We ran HLE16 on Na3TeF [Pm-3m] and found that its theoretical band gap is 3.6 eV.
We ran PBEsol+D3+SOC on Ga3P2As [I-4m2] and found that its theoretical band gap is 1.2 eV.
When PbSn5S6 [C2/m] is calculated with r²SCAN, the theoretical band gap is 0.0 eV.
When lanthanum titanium germanide (LaTi2Ge4) [I4/mmm] is calculated with HSE06, the theoretical band gap is 0.0 eV.
When Cd8S6TeSe [Pm] (at the lattice parameters of Hg8S6TeSe) is calculated with r2SCAN0+SOC, the theoretical band gap is 2.7 eV.
We ran LDA on In2Al2GaSb4As [Imm2] and found that its theoretical band gap is 0.0 eV.
We ran r2SCAN+rVV10 on HfTi2GeO8 [Cmmm] (at the lattice parameters of HfSn2GeO8) and found that its theoretical band gap is 2.1 eV.
When mercury cadmium telluride (Hg3CdTe4) [P-43m] is calculated with r²SCAN, the theoretical band gap is 0.0 eV.
We ran LDA on Cs5H3F2 [C2/m] and found that its theoretical band gap is 2.5 eV.
We ran HSE06+D3(BJ) on In3GaTe2SeS [Cm] and found that its theoretical band gap is 1.1 eV.
When POFCl2 [P2_1/c] (at p = 6 GPa) is calculated with GW (G0W0@HSE06), the theoretical band gap is 9.3 eV.
We ran LDA+SOC on MgYPdAg intermetallic [F-43m] and found that its theoretical band gap is 0.0 eV.
We ran vdW-DF3-opt2 on silver thallium telluride (AgTlTe) [P-6m2] and found that its theoretical band gap is 0.0 eV.
When AlSb3Nb4O16 [P1] is calculated with PBEsol (remark: doubtful: the cell isn't fully relaxed), the theoretical band gap is 2.0 eV.
When CuGa2AsTe2 [I-4m2] is calculated with SCAN, the theoretical band gap is 0.2 eV.
When lanthanum copper nitride (La3CuN3) [P4/mmm] is calculated with HSE06, the theoretical band gap is 0.0 eV.
We ran optB86b-vdW on lead tin sulfide (Pb3SnS4) [Amm2] ((001) in-plane biaxial strain of +1.6%, no out-of-plane cell relaxation) and found that its theoretical band gap is 0.9 eV.
When SnGe3Se4 [Pm] is calculated with GW (G0W0@PBEsol), the theoretical band gap is 1.1 eV.
When YNi3Cu2 intermetallic [P6/mmm] (+0.75% (0001) biaxial strain) is calculated with r2SCAN+rVV10, the theoretical band gap is 0.0 eV.
When dysprosium ruthenium silicide (DyRuSi3) [I4mm] is calculated with HSE12s, the theoretical band gap is 0.0 eV.
We ran PBEsol on SrCdIn [C2/m] and found that its theoretical band gap is 0.0 eV.
We ran PBEsol on Al4P3As [Amm2] and found that its theoretical band gap is 1.2 eV.
We ran HSE06 on beryllium mercury zinc selenide (BeHg2Zn2Se5) [I-4m2] and found that its theoretical band gap is 1.4 eV.
When V5Ni intermetallic [Cmmm] is calculated with HISS, the theoretical band gap is 0.0 eV.
We ran PBEsol on scandium thallium indium chloride (ScTl2InCl6) [R3] (uniaxial strain ε = +1.5% along [1-100]) and found that its theoretical band gap is 2.6 eV.
We ran HSE06 on FeNi3 intermetallic [I4/mmm] (at the lattice parameters of FePd3) and found that its theoretical band gap is 0.0 eV.
When B11 TiAg [P4/nmm] (uniaxial strain ε = +0.8% along [110]) is calculated with HSE06, the theoretical band gap is 0.0 eV.
We ran PBEsol on lithium titanium ruthenium phosphide (LiTiRuP) [F-43m] and found that its theoretical band gap is 0.9 eV.
We ran PBEsol on MgLaAlPb2 intermetallic [P3m1] and found that its theoretical band gap is 0.0 eV.
We ran GW (G0W0@HSE06) on vanadium indium fluoride (VInF3) [Pm-3m] ((111) in-plane biaxial strain of -3%, no out-of-plane cell relaxation) and found that its theoretical band gap is 2.9 eV.
We ran r2SCAN+D3(BJ) on La2InSbTe6 [Cm] and found that its theoretical band gap is 0.7 eV.
We ran HSE06 on Ag2CdZrS4 [I-42m] (-1.5% biaxial strain in the (100) plane, other dimensions held) and found that its theoretical band gap is 2.3 eV.